- Ca7CuO12Pt2 in C2, monoclinic: r2SCAN cohesive energy including spin-orbit coupling 5.21 eV atom⁻¹
- CuO4W in P-1, triclinic: r2SCAN cohesive energy including spin-orbit coupling 5.55 eV atom⁻¹
- Mg3O6W in R-3, rhombohedral: r2SCAN cohesive energy including spin-orbit coupling 5.72 eV atom⁻¹
- Y3IrO6 in R-3: r2SCAN cohesive energy including spin-orbit coupling 6.62 eV atom⁻¹
- Na2W4O13 in C2/m: r2SCAN cohesive energy including spin-orbit coupling 5.97 eV atom⁻¹
- Li16N8OTa2 in R-3, rhombohedral: r2SCAN cohesive energy including spin-orbit coupling 4.07 eV atom⁻¹
- Ca3O8Ta2 in I41/a, tetragonal: r2SCAN cohesive energy including spin-orbit coupling 6.69 eV atom⁻¹
- HfO8Si2Zr in I-4m2, tetragonal: r2SCAN cohesive energy including spin-orbit coupling 7.07 eV atom⁻¹
- F6HfLi2 in P-31m, trigonal: r2SCAN cohesive energy including spin-orbit coupling 5.32 eV atom⁻¹
- Cu2Cr3TaS8 in R-3m: r2SCAN cohesive energy including spin-orbit coupling 4.48 eV atom⁻¹
- O8P2RbTa in C2/m, monoclinic: r2SCAN cohesive energy including spin-orbit coupling 5.82 eV atom⁻¹
- Lu3O7Ta in C2221, orthorhombic: r2SCAN cohesive energy including spin-orbit coupling 7.29 eV atom⁻¹
- Ca3O6W in R-3, rhombohedral: r2SCAN cohesive energy including spin-orbit coupling 6.15 eV atom⁻¹
- Sc6IrO12 in R-3: r2SCAN cohesive energy including spin-orbit coupling 6.59 eV atom⁻¹
- Ca2O7Ta2 in C2/m, monoclinic: r2SCAN cohesive energy including spin-orbit coupling 6.82 eV atom⁻¹
- Ca3IrO6 in P21/c: r2SCAN cohesive energy including spin-orbit coupling 5.34 eV atom⁻¹
- K2PtS2 in Immm, orthorhombic: r2SCAN cohesive energy including spin-orbit coupling 3.65 eV atom⁻¹
- IrLiNa2O4 in P2/m, monoclinic: r2SCAN cohesive energy including spin-orbit coupling 4.22 eV atom⁻¹
- Mg2WO5 in Cmcm: r2SCAN cohesive energy including spin-orbit coupling 5.81 eV atom⁻¹
- Ca2HfS4 in Cmmm, orthorhombic: r2SCAN cohesive energy including spin-orbit coupling 5.31 eV atom⁻¹